Simulation summary

We ran MACE-MPA-0 (machine-learned potential) on CrMnNi4 [Amm2] (remark: doubtful: the cell and its end members may not have kept one structure) and found that its energy of mixing from CrNi5 and CrMn5 in the Amm2 structure is -10.17 meV/atom.